Q: What does DFT (PBEsol) give for Zn2SSe in P3m1, no. 156?
A: The electron effective mass is 0.13 m_0.

Task: estimate the optB88-vdW result for IrNiSi2 in Pmm2 (+2% biaxial strain in the (001) plane, other dimensions held).
Answer: computed band gap 0.00 eV

Task: estimate the PW91 result for TiWTa2 in C2/m, no. 12 (C2/m atomic arrangement with 67% mixed pairs).
Answer: computed band gap 0.00 eV

Q: What does optB86b-vdW give for Ga4As3N in P-43m, no. 215?
A: The mean atomic volume is 19.8 A^3/atom.

Q: What does PET-OMat-S (machine-learned potential) give for Sn4SSeTe2 in P2/m, no. 10?
A: The formation energy from the elements is -0.35 eV per atom.

Q: What does DFT (PBE) give for WSiC2 in P63mc, no. 186 (-1% (0001) biaxial strain)?
A: The mean atomic volume is 11.6 A^3/atom.

Q: What does PET-OMat-S (machine-learned potential) give for Al4PAs3 in P-43m, no. 215 ([001] axis strained uniaxially by -2%)?
A: The mean atomic volume is 22.7 A^3/atom.

Task: estimate the DFT (PBE) result for hafnium disilicide in Fddd, no. 70 (in the VSi2 lattice) (remark: without LO-TO splitting).
Answer: top zone-centre optical mode 509 cm⁻¹